ZnCdSi2O6 [Cm] (+1.5% biaxial strain in the (010) plane) was studied in PBEsol, where its average electron effective mass equals 0.29 m_0.
Within r²SCAN, MgCo2O4 [Pmmn] (-3.6% biaxial strain in the (100) plane, other dimensions held) is found to have an average electron effective mass of 1.20 m_0.
Within PBEsol, Pb₂ScSbO₆ [P4/mmm] (uniaxial strain ε = -2% along [110]) is found to have a V/N of 13.2 Å^3/atom.
Au₂P₃ [C2/m] (uniaxial strain ε = -1.6% along [010]) was studied in PBEsol, where its longest Au bond length in the first coordination shell equals 2.344 Å and its mean transverse normal strain equals 0.684 %.